Calculated properties

| crystal | space group | functional | result |
|---|---|---|---|
| Bi2MgMnSe4Br2 | C2/m, no. 12 | r²SCAN+rVV10 | dNN(Mn–Se) 2.61 angstrom; dNN(Mg–Se) 2.69 angstrom; dNN(Mg–Br) 2.71 angstrom; dNN(Bi–Se) 2.73 angstrom |
| La2Rh3CuGa4 | P-4m2, no. 115 | r2SCAN | dNN(Cu–Ga) 2.48 angstrom; dNN(Rh–Ga) 2.48 angstrom; dNN(La–Rh) 3.29 angstrom |
| Ni3Zn2P | R-3m, no. 166 | r2SCAN | dNN(Ni–P) 2.21 angstrom; dNN(Zn–Zn) 2.50 angstrom |
| La2ZnO2 | I4/mmm, no. 139 | r2SCAN | dNN(La–O) 2.39 angstrom; dNN(La–Zn) 3.55 angstrom |
| Pd3AuAl2 | P21/m, no. 11 | r2SCAN | dNN(Pd–Al) 2.49 angstrom; dNN(Au–Al) 2.64 angstrom |
| TiRu5Si4 | P4/mmm | r2SCAN | dNN(Ru–Si) 2.51 angstrom; dNN(Ti–Ru) 2.62 angstrom |
| VFeCo | I4mm, no. 107 | r2SCAN | dNN(Fe–Co) 2.48 angstrom; dNN(V–Fe) 2.50 angstrom |
| ScRuGe2 | Pbam, no. 55 | r2SCAN | dNN(Ru–Ge) 2.43 angstrom; dNN(Ge–Ge) 2.49 angstrom; dNN(Sc–Ge) 2.71 angstrom |